Calculated properties

r²SCAN gives the (100) face of tetragonal La2 O7 Sc2 Sr1 (space group I4/mmm, tetragonal) an E_surf of 1.06 J/m².
r2SCAN+rVV10 predicts that monoclinic Ag16 Os1 S8 Se16 Sn7 (space group Pm, monoclinic) has a ρ of 5.74 g cm⁻³, a decomposition energy ΔEd (compound minus competing phases) of 88 meV/atom and an atomisation energy per atom of 3.37 eV atom⁻¹.
r²SCAN gives tetragonal Au4 Pd7 Y1 (space group P4/mmm, tetragonal) a calculated Eg of 0.00 eV.
r2SCAN+rVV10 predicts that 1T-TiSe2 has an E_exfol of 21.77 meV/Å² and an exfoliation energy without dispersion correction of 5.3 meV/Å².